formula & space group & theory & result \\
\hline
ScAgAlSn & No. 47 & DFT-r2SCAN & DOS near E$_{F}$ (about ±0.2 eV) 0.307 states/eV per atom; average electron speed at the Fermi level 7.886 10⁵ m/s; modulus of rigidity (Hill average) 45.85 GPa; Young's modulus (Voigt–Reuss–Hill average) 116.7 GPa; Poisson's ratio (Hill) 0.273; v$_{L}$ (polycrystal) 4.793 km s⁻¹ \\
Sn2Pb3Si3 & Amm2 & WC & DOS near E$_{F}$ (about ±0.2 eV) 0.144 states/eV per atom \\